First-principles data

Formula	System	Functional	Remark	Result
elementary step Ru(CH2C(CH)CH2)(CO)3* → Ru(CO)3* + CH2C(CH)CH2* over the Ru(10-11) slab	-	RPBE//rev-vdW-DF2	this method puts whole depositions too far uphill; a ligand is bound by another atom than usual	energy of reaction with all species adsorbed separately 0.15 eV
splitting of adsorbed SiCl into chlorine and silicon adatoms on the CoSi(100) face with a mixed cobalt and silicon termination	-	optB88-vdW//rev-vdW-DF2	not checked against measurements	energy of reaction with all species adsorbed separately 0.04 eV
amorphous MoO3, OH coverage 4.1 nm⁻² (native MoOx model)	reaction O-H* + Hf(NMe2)4 → O-Hf(NMe2)3* + HNMe2 (Hf(NMe2)4 = tetrakis(dimethylamido)hafnium), simulation cell cross-section 1.46 nm²	rev-vdW-DF2//r2SCAN+rVV10	not checked against measurements; its electronic state is in doubt; one patch of a glass that a learned potential made	ΔE_rxn (separated reactants → separated products) -1.59 eV
reaction N2* → 2 N* on Si/Ti-terminated C54-TiSi2(131) (axes a < b < c)	-	rev-vdW-DF2	not checked against measurements	energy of reaction with all species adsorbed separately -2.43 eV
the reaction SiCl3I* → SiCl2I* + Cl* on Si-terminated PtSi(011) (axes b < a < c)	-	r2SCAN+rVV10//rev-vdW-DF2	not checked against measurements	energy of reaction with all species adsorbed separately -1.78 eV
HF* dissociation into F* and H* on O-covered Rh(111) (11.9 O atoms nm⁻²)	cell cross-section 1.01 nm^2	optB88-vdW//rev-vdW-DF2	not checked against measurements	energy of reaction with all species adsorbed separately 0.73 eV
dissociation of adsorbed CHOH into adsorbed HCO and H on the Al/Co-terminated CoAl(110) surface	-	optB88-vdW//rev-vdW-DF2	not checked against measurements	energy of reaction with all species adsorbed separately -1.10 eV
non-crystalline SiO2 with 4.1 surface OH groups per square nanometer	reaction BuSH → SBu* + H* (by S-H scission, opening one of the surface's Si-O bonds; BuSH = butanethiol), simulation cell cross-section 1.45 nm²	ωB97M-V//r2SCAN+rVV10	not checked against measurements; one patch of a glass that a learned potential made; the slab has a lower form	reaction energy to the adsorbed products, relative to the separated reactants -0.25 eV